Computed values

When β-PbO (Pbcm) (at 2 GPa) is calculated with DFT-LDA, the m$_{h}$* (harmonic average over directions) is 1.985 m₀.

When monoclinic LiNb$_{13}$O$_{33}$ (C2/m) (+1.5% shear strain between [100] and [010]) is calculated with BEEF-vdW (remark: doubtful: the cells may differ in a second way, such as a distortion that only some of them made, so their differences needn't come from the stated change), the m$_{h}$* (harmonic average over directions) is 8.089 m₀.

When BaPtO3 (P63/mmc) (on the lattice of BaNiO3) is calculated with r²SCAN (remark: doubtful), the m$_{h}$* (harmonic average over directions) is 0.732 m₀.

When tetragonal InGa$_{2}$AlP$_{4}$ (I$\bar{4}$) is calculated with r²SCAN, the m$_{h}$* (harmonic average over directions) is 0.267 m₀, the isotropic shear modulus μ (Hill approximation) is 49.65 GPa, the E$_{Hill}$ is 124.4 GPa, the elastic modulus C$_{11}$ is 130.4 GPa and the elastic modulus C$_{12}$ is 60.70 GPa.

When rhombohedral UO$_{2}$Cl$_{2}$ (R$\bar{3}$m) is calculated with r²SCAN (remark: doubtful), the m$_{h}$* (harmonic average over directions) is 2.377 m₀.

When monoclinic YAlN$_{2}$ (C2/m) (on the lattice of YScN2) is calculated with GGA-PBEsol, the m$_{h}$* (harmonic average over directions) is 0.414 m₀.

When AlIn3N4 (Amm2) is calculated with TASK, the m$_{h}$* (harmonic average over directions) is 0.545 m₀.

We ran HSE on rhombohedral Cs$_{4}$CdSc$_{2}$Cl$_{12}$ (R$\bar{3}$m) (+3.38% shear strain between [11-20] and [1-100]) (remark: doubtful) and found that its m$_{h}$* (harmonic average over directions) is 1.890 m₀.

We ran MS0 on MgLu2HfO6 (R3) (remark: doubtful) and found that its m$_{h}$* (harmonic average over directions) is 1.386 m₀.

When monoclinic AsOF (P2$_{1}$) is calculated with MS-B86bl, the m$_{h}$* (harmonic average over directions) is 1.764 m₀.

When BaLi2GeS4 (I-42m) is calculated with mTASK, the m$_{h}$* (harmonic average over directions) is 0.964 m₀.

When tetragonal CuCa$_{2}$GaTe$_{4}$ (I$\bar{4}$2m) is calculated with r²SCAN, the m$_{h}$* (harmonic average over directions) is 1.269 m₀.

When monoclinic InGaAlTe$_{3}$ (Cm) (+0.8% biaxial strain in the (001) plane) is calculated with rev-vdW-DF2, the m$_{h}$* (harmonic average over directions) is 0.574 m₀, the E(ε) − E(0) is 0.660 meV per atom and the avg. in-plane stress (+ = tension) is 0.431 GPa.

When Cs2InBiI6 (R3, No. 146) (+1.5% shear, axes [1-100] and [0001]) is calculated with optB88-vdW (remark: doubtful: the cells may differ in a second way, such as a distortion that only some of them made, so their differences needn't come from the stated change), the m$_{h}$* (harmonic average over directions) is 0.072 m₀.

When orthorhombic PbAg$_{2}$GeO$_{4}$ (I222) (at 4 GPa) is calculated with GGA-PBEsol, the m$_{h}$* (harmonic average over directions) is 0.829 m₀.

When monoclinic Mg$_{2}$Cd$_{8}$S$_{6}$TeSe$_{3}$ (Pm) (at 4 GPa) is calculated with TASK, the m$_{h}$* (harmonic average over directions) is 0.621 m₀.

We ran optB86b-vdW on monoclinic C$_{8}$H$_{18}$N$_{2}$O$_{4}$ (C2/m) (at 4 GPa) (remark: doubtful) and found that its m$_{h}$* (harmonic average over directions) is 2.057 m₀.

We ran rSCAN on AlPSnS (P3m1) and found that its m$_{h}$* (harmonic average over directions) is 0.496 m₀.

When chalcopyrite ZnSiP$_{2}$ (I$\bar{4}$2d) is calculated with GLLB-SC, the m$_{h}$* (harmonic average over directions) is 0.328 m₀. Experimentally, it has a hole mass of 0.4 m_e.

When γ-N is calculated with vdW-DF-C09, the m$_{h}$* (harmonic average over directions) is 4.103 m₀.

We ran r²SCAN on monoclinic TaNO (C2/m) (+0.75% shear strain between [100] and [010]) (remark: doubtful) and found that its m$_{h}$* (harmonic average over directions) is 1.141 m₀.

We ran r²SCAN on monoclinic Ca$_{8}$Te$_{3}$SeF$_{8}$ (C2/m) (remark: doubtful) and found that its m$_{h}$* (harmonic average over directions) is 0.527 m₀.

We ran AM05 on monoclinic Mg$_{2}$Cd$_{3}$SeTe$_{4}$ (Cm) and found that its m$_{h}$* (harmonic average over directions) is 0.288 m₀.

When triclinic C$_{12}$H$_{4}$F$_{4}$At$_{2}$O$_{2}$ (P$\bar{1}$) is calculated with optPBE-vdW, the m$_{h}$* (harmonic average over directions) is 4.127 m₀.

We ran DFT-LDA on monoclinic C$_{8}$H$_{18}$N$_{2}$Te$_{4}$ (C2/m) and found that its m$_{h}$* (harmonic average over directions) is 1.053 m₀.

We ran TASK on tetragonal GeSe$_{2}$ (I$\bar{4}$2d) (+2.4% biaxial strain in the (001) plane) and found that its m$_{h}$* (harmonic average over directions) is 0.683 m₀.

When orthorhombic InB$_{3}$N$_{4}$ (Amm2) (+1.5% biaxial strain in the (010) plane) is calculated with TPSS, the m$_{h}$* (harmonic average over directions) is 0.484 m₀, the E(ε) − E(0) is 6.323 meV per atom and the avg. in-plane stress (+ = tension) is 6.996 GPa.

When trigonal NaSrSbCl$_{6}$ (P312) (on the lattice of NaCaSbCl6) is calculated with GGA-PBEsol, the m$_{h}$* (harmonic average over directions) is 1.192 m₀, the isotropic shear modulus μ (Hill approximation) is 7.28 GPa, the E$_{Hill}$ is 19.84 GPa, the elastic modulus C$_{11}$ is 38.41 GPa and the elastic modulus C$_{12}$ is 26.00 GPa.

We ran DFT-LDA on orthorhombic CH$_{3}$BrClF (Pnma) and found that its m$_{h}$* (harmonic average over directions) is 1.665 m₀.

When monoclinic Sc$_{3}$BiTe$_{5}$Se (P2$_{1}$/m) is calculated with GLLB-SC, the m$_{h}$* (harmonic average over directions) is 0.461 m₀.

We ran GGA-PBEsol on cubic CdCoAl$_{4}$O$_{8}$ (F$\bar{4}$3m) and found that its m$_{h}$* (harmonic average over directions) is 4.330 m₀, its isotropic shear modulus μ (Hill approximation) is 75.94 GPa, its E$_{Hill}$ is 201.6 GPa, its elastic modulus C$_{11}$ is 258.6 GPa, its elastic modulus C$_{12}$ is 162.7 GPa and its elastic modulus C$_{44}$ is 103.4 GPa.

When triclinic C$_{6}$H$_{16}$O$_{4}$P$_{2}$ (P$\bar{1}$) is calculated with DFT-LDA (remark: doubtful), the m$_{h}$* (harmonic average over directions) is 1.534 m₀.